Compound & Case & Theory & Remark & Core-level C 1s binding-energy shift (relative to C bonded to 3 H and Si in gaseous SiHMe3) [eV] \\
\hline
dried amorphous SiO$_2$ surface with strained, exposed Si and a free OH density of 1.4 nm⁻² & C atom (bonded to 3 H and Si; one of 3 alike) of intact adsorbed SiHMe3, surface coverage 0.69 nm⁻² & HSE06 ΔSCF on r2SCAN+rVV10 geometries & not checked against measurements; one small patch, and a learned potential made the glass; the surface is metastable, as it has a lower form; at best metastable, as a reacted form is lower & 0.58 \\